DFT results

vacant O site near the boundary between non-crystalline SiO2 and non-crystalline InGaZnO4 (model 2), at a depth of 6.6 Å in amorphous InGaZnO4 from interface 1, with 3 Ga and 1 In nearest neighbors
functional: hybrid DFT (HSE06)
remark: one site in one model; a metastable level; the glass itself may hold the carrier; this method missed its lab check
Fermi level above the amorphous InGaZnO4 VBM at which charge states +1 and 0 have equal formation energy: 1.98 eV
(+1/0) charge transition level below the CBM of amorphous InGaZnO4: 0.65 eV
Fermi level above the amorphous SiO2 VBM at which charge states +1 and 0 have equal formation energy: 3.42 eV
(+1/0) charge transition level below the CBM of amorphous SiO2: 4.05 eV

V_O–S complex near the a-Al2O3/a-InGaZnO4 interface, at a depth of 0.4 Å in amorphous Al2O3 from interface 2
functional: HISS
remark: one site in one model; a metastable level in HSE06; the defect moves or rebonds away from this site; includes a wider rearrangement of the stack; the same calculation in HSE06 missed its lab check
Fermi level above the amorphous InGaZnO4 VBM at which charge states +3 and +2 have equal formation energy: 1.10 eV